DFT results

Crystal  Symmetry  System  Theory  Remark  Result
a-InGaZnO<sub>4</sub>  -  Ga atom (bonded to 4 O; 3.72 Å from the defect) at an O vacancy (charge +2; the missing O was bonded to 1 Ga and 3 Zn; nearest metals Zn at 2.1 Å, Zn at 2.6 Å, Zn at 2.7 Å, Ga at 2.9 Å and In at 3.5 Å)  LAK on r²SCAN geometries  such values missed their lab check; a learned potential made the glass  ⁷¹Ga quadrupole coupling constant (C_Q) 22.9 MHz
gas-phase electron-impact dissociative ionization e + GeOCl<sub>2</sub> → GeOCl⁺ + Cl + 2e  -  -  ωB97M-V//ωB97X-D3(BJ)  not checked against measurements  thermodynamic threshold (T = 0 K) 12.80 eV
NiAs-type PtBi  P63/mmc  -  LAK  not checked against measurements  a-axis ρ₀λ figure of merit in the constant-mean-free-path approximation 9.13 ×10⁻¹⁶ Ω m²; product of bulk resistivity and electron mean free path for current along c, with constant mean free path 12.3 ×10⁻¹⁶ Ω m²; directionally averaged resistivity–mean free path product, constant-λ approximation 9.98 ×10⁻¹⁶ Ω m²
hydroxylated monoclinic HfO2(-111), with 2.3 terminal OH and 2.3 bridging OH per nm²  -  reaction Hf(NMe2)4 → Hf(NMe2)3* + NMe2* (with further changes of bonds; Hf(NMe2)4 = tetrakis(dimethylamido)hafnium), 1.31 nm² cell  r²SCAN+rVV10  not checked against measurements; other bonds change too  reaction energy from the separated reactants to the adsorbed products, with the surface annealed -4.46 eV
Pd2Zn  Pnma  r2SCAN structure, axes b < a < c  r²SCAN with spin–orbit coupling  -  G/A (ballistic) across (001) 0.442 ×10¹⁵ S/m²; G/A (ballistic) across (100) 0.464 ×10¹⁵ S/m²; G/A (ballistic) across (010) 0.293 ×10¹⁵ S/m²; G/A (ballistic) across (110) 0.397 ×10¹⁵ S/m²; G/A (ballistic) across (101) 0.484 ×10¹⁵ S/m²; G/A (ballistic) across (011) 0.349 ×10¹⁵ S/m²
reaction Mo((CH3)3CN)2(N(CH3)2)2(g) → Mo(s) + 2 CH3C(CH2)CH3(g) + 2 CH3NCH2(g) + 2 H2(g) + N2(g)  -  -  r²SCAN+rVV10//rev-vdW-DF2  this method missed its lab check, putting depositions too far uphill  electronic reaction energy ΔE<sub>r</sub> 4.37 eV; Gibbs free energy of reaction at 200 °C and 1 bar partial pressure of each gas -0.63 eV; Gibbs free energy of reaction at 300 °C and 1 bar partial pressure of each gas -1.51 eV; Gibbs free energy of reaction at 400 °C and 1 bar partial pressure of each gas -2.40 eV
Si<sub>36</sub>F<sub>8</sub>O<sub>68</sub> model of FSG (SiOF) containing 7 atom % F  -  reaction Si-F + HBr → Si-Br + HF of one molecule with one Si-F bond, one site selected for low final-state energy, d(Si–F) = 1.58 Å, attacked Si with 1 F and 3 O neighbors, leaving F with 1 Si  PBE0-D3(BJ) on r²SCAN+rVV10 geometries  barely checked against measurements; the glass is a bond-switching model; probably about 0.2 eV too low, to judge by coupled cluster on molecules  TS energy (relative to the isolated molecule and bare glass) 1.56 eV; activation energy relative to the molecule's lowest-energy state next to the bond 2.00 eV
an isolated pair of neutral Cl and Ta atoms  -  lowest electronic state found, spin-unrestricted  scalar-relativistic r²SCAN  -  S² expectation value at an internuclear distance of 0.3 Å 2.01; S² expectation value at an internuclear distance of 0.35 Å 2.01; S² expectation value at an internuclear distance of 0.4 Å 0.00; S² expectation value at an internuclear distance of 0.45 Å 0.00; S² expectation value at an internuclear distance of 0.5 Å 0.00; S² expectation value at an internuclear distance of 0.6 Å 0.00
Si dangling orbital (•Si≡Ge2O) in the near-interface region of HfO<sub>2</sub>/SiO<sub>2</sub> on (001)-oriented Si<sub>0.75</sub>Ge<sub>0.25</sub> strained to the Si lattice  -  0.4 Å into the Si0.75Ge0.25 from interface 4, the lower (001) face of Si0.75Ge0.25 against SiO2, total charge +1, reaction: Si-H → bare Si + H in a nearby bond  hybrid DFT (HSE06)  one path at one site in one model; this method missed its lab check  reverse barrier 1.00 eV
clean (010) face of orthorhombic NiSi (Pnma, shortest axis b)  -  W atom (bonded to 6 F, and to Si of the surface) of intact adsorbed WF6, adsorbed at a surface density of 0.89 × 10¹⁴ per cm²  PBEsol ΔSCF on r²SCAN+rVV10 geometries  its lab check passed, but had no case like this; the thin slab distorts; the surface is metastable, as it has a lower form; partly dissociated, with a bond stretched by over 18%; its calibration, in a metal, may not carry over; at best metastable, as a reacted form is lower; less sure for a transition metal in a compound  W 4f7/2 XPS peak position on a Fermi-referenced binding-energy scale calibrated with one measured line 33.82 eV
β-gallium oxide  C2/m  Fe<sub>i</sub>, defect density 1e20 cm-3, +1 charge state, 3 unpaired spins, electron-phonon scattering not included  PBEsol (partly with r²SCAN force constants) + T-matrix and Boltzmann transport  the same calculation in r2SCAN missed its lab check on dopants that give free carriers; the defect's scattering is probably a little low; leaves out scattering by the defect's spin or reorientation; rough, as an atom is too loosely held to be harmonic  mean phonon-defect scattering rate τ⁻¹ at a frequency of 1.5 THz 8.1 ns⁻¹; mean phonon-defect scattering rate τ⁻¹ at a frequency of 2 THz 16 ns⁻¹; mean phonon-defect scattering rate τ⁻¹ at a frequency of 3 THz 89 ns⁻¹; mean phonon-defect scattering rate τ⁻¹ at a frequency of 4 THz 84 ns⁻¹; mean phonon-defect scattering rate τ⁻¹ at a frequency of 6 THz 110 ns⁻¹
[Co(NH<sub>3</sub>)(OH)(H<sub>2</sub>O)<sub>4</sub>]2+ (solvent: water)  -  octahedral structure, 2S + 1 = 1  ωB97M-V/SMD//B3LYP-D4 with no outer waters  -  Wiberg index of the cobalt–ammine bond 0.50; WBI(Co–OH) 0.60; minimum Co–water Wiberg bond order 0.24; max. WBI(Co–OH2) 0.33